r2SCAN+SOC predicts that Ta4C3P [R-3m, rhombohedral] (in the unit cell of Zr4C3P) has a density of states within about 0.2 eV of the Fermi level of 0.412 states/eV per atom.
LDA predicts that CoRu3NbTi3 [P4mm, tetragonal] has a density of states within about 0.2 eV of the Fermi level of 0.754 states/eV per atom and a largest spin moment on one atom of 0.000 μB.
LDA predicts that In2ScY5O2 [Amm2, orthorhombic] has a density of states within about 0.2 eV of the Fermi level of 0.757 states/eV per atom.
r²SCAN predicts that Rh3Ti5 [P4/mmm, tetragonal] has a density of states within about 0.2 eV of the Fermi level of 0.694 states/eV per atom.
mBEEF predicts that LaPdCuZn [R3m] (-1% biaxial strain in the (0001) plane) has a density of states within about 0.2 eV of the Fermi level of 0.573 states/eV per atom and a mean Fermi velocity of 5.239 10⁵ m/s.
v2-sregTM predicts that Ru7ScZr [Cm, monoclinic] has a density of states within about 0.2 eV of the Fermi level of 1.041 states/eV per atom.
HSE12 predicts that WC-type NbN (+0.75% shear, axes [1-100] and [0001]) has a density of states within about 0.2 eV of the Fermi level of 0.021 states/eV per atom.
SCAN gives hexagonal NbB2 (+4.5% shear, axes [1-100] and [11-20]) a density of states within about 0.2 eV of the Fermi level of 0.330 states/eV per atom and a mean Fermi velocity of 8.364 10⁵ m/s.
PBEsol predicts that Co4Mn3Si [I4/mmm, tetragonal] has a density of states within about 0.2 eV of the Fermi level of 0.564 states/eV per atom, a spin polarisation near the Fermi level of 94.58 %, a largest spin moment on one atom of 2.840 μB, a magnetocrystalline anisotropy (positive for an easy axis) of 0.007 meV/atom, a magnetocrystalline anisotropy per volume (positive for an easy axis) of 0.105 MJ/m³ and an orbital moment of the most magnetic element of 0.012 μB.
r²SCAN gives Al4CuGdGe2 [R-3m, rhombohedral] a density of states within about 0.2 eV of the Fermi level of 0.161 states/eV per atom, a spin polarisation near the Fermi level of 6.55 % and a largest spin moment on one atom of 7.111 μB.
PBEsol gives ZrTaNi2Au2Al2 [P3m1] a density of states within about 0.2 eV of the Fermi level of 0.460 states/eV per atom.
MGGAC gives PtZrSe3Te [Cm, monoclinic] (P = 0.5 GPa) a density of states within about 0.2 eV of the Fermi level of 0.115 states/eV per atom.